formula; symmetry; case; method; remark; result
Ru4NbGe3; Pmmm; -; DFT (PBEsol); -; V/N 14.0 Å3/atom
CdPt6Sc; P4/mmm; -; HSEsol; -; "C33 307.4 GPa; C44 106.2 GPa; Poisson's ratio νH in the Hill approximation 0.341; polycrystalline longitudinal sound velocity 4.392 km s⁻¹; aggregate shear-wave velocity VS 2.158 km s⁻¹; Debye temperature (elastic) 290.0 K"
SnNbTiS6; P-31c; -; r2SCAN+D3(BJ); -; theoretical energy gap 0.00 eV
C5FeSe5; C2/c; -; r2SCAN+rVV10; -; V/N 24.6 Å3/atom
TaCs3Se3Te; Cmc2_1; -; PET-OMat-S (machine-learned potential); -; V/N 44.8 Å3/atom
EuZnSbF; P4/nmm; +0.75% shear strain between [001] and [100]; r2SCAN meta-GGA; -; net magnetization 1.74 μB per atom
TlGaFe6; P4/mmm; (001) biaxial strain, ε = +0.75%; r2SCAN meta-GGA; -; "N(E) within ~0.2 eV of EF 0.562 states/eV per atom; spin polarization near EF -37.02 %; largest single-site spin moment (m_max) 2.743 Bohr magnetons; orbital contribution to the magnetic moment of the most magnetic element 0.063 Bohr magnetons; E_strained − E_unstrained 0.689 meV/atom; mean in-plane stress σ∥ (positive = tensile) 0.774 GPa"
YbRbSe2; P6_3/mmc; -; PET-OMat-S (machine-learned potential); -; B0 36 GPa
CdMnMg2SeTe3; Pm; -; rSCAN; not the ground state; net magnetization 0.62 μB per atom
Zn2AlPN4; I-4; -; optB88-vdW; -; V/N 10.7 Å3/atom
Ni2PtRh2Co3; Cm; -; r2SCAN meta-GGA; -; "lattice parameter a 16.90 angstrom; b-axis lattice constant 2.652 angstrom; cell parameter along the c axis 4.398 angstrom; density ρ 11.72 g/cc; average nearest-neighbor distance ⟨dNN⟩ 2.508 angstrom; interaxial angle β in the conventional cell 92.01 °"
Mg6GeO8; Fm-3m; +1.6% biaxial strain in the (001) plane; MACE-MPA-0 (machine-learned potential); -; V/N 10.4 Å3/atom
C6H8As2; P2_1/c; -; HLE17; -; direction-averaged hole mass mh (harmonic mean) 0.516 m₀
Ir5WTi3Ta3; Cmm2; pressure: 10 GPa; DFT (PBEsol); -; V/N 14.7 Å3/atom
HgPb2O2Cl2; C2/m; (010) biaxial strain, ε = -1.2%; HSE06 hybrid DFT; -; "lowest photon energy hν with α ≥ 10 μm⁻¹ 4.069 eV; reflectivity at 589 nm 15.42 %; refractive index at 589 nm 2.293; absorption index k at 589 nm 0.000; refractive index at 193 nm 2.219; absorption index k at 193 nm 1.224"
Ag2SbInSe4; Ama2; -; MACE-MPA-0 (machine-learned potential); -; enthalpy of formation -0.23 eV/atom